Calculated properties

## H/Ge(100)-(2×1) with H-Ge-Ge-H dimers, etch step (*Ge)2(*GeH)GeF + H2O(g) → (*Ge)(*GeH)GeF(OH) + *GeH (H2O breaking the Ge-Ge back bond), in-plane cell area of 1.28 nm²
r2SCAN+rVV10 results
Ge-O distance at the transition state (a bond that the reaction forms): 1.92 Å
Ge-H distance at the transition state (a bond that the reaction forms): 1.81 Å
O-H distance at the transition state (a bond that the reaction breaks): 1.23 Å
Ge-Ge distance at the transition state (a bond that the reaction breaks): 3.31 Å
lower bound on the transition state's imaginary frequency: 904 cm-1

## Si0.5Ge0.5(100)-(2×1) surface, each dimer atom capped by one H, etch step (*Si)2(*SiH)GeH + H2O(g) → (*Si)(*SiH)GeH(OH) + *SiH (H2O breaking the Ge-Si back bond), reactant-state bonds at one Ge centre: r(Ge–H) = 1.54 Å, r(Ge–Si) = 2.40/2.41/2.44 Å, cell area = 1.22 nm²
r2SCAN+rVV10 results
remark: one random arrangement of the alloy
Ge-O distance at the transition state (a bond that the reaction forms): 1.97 Å
Si-H distance at the transition state (a bond that the reaction forms): 1.94 Å
O-H distance at the transition state (a bond that the reaction breaks): 1.10 Å
Ge-Si distance at the transition state (a bond that the reaction breaks): 3.42 Å
lower bound on the transition state's imaginary frequency: 175 cm-1